Simulation summary

At the GGA-PBE level, monoclinic Lu2BiLaO6 (Pm) shows a mean distance between the bismuth site and the 7 closest atoms of 2.480 Å.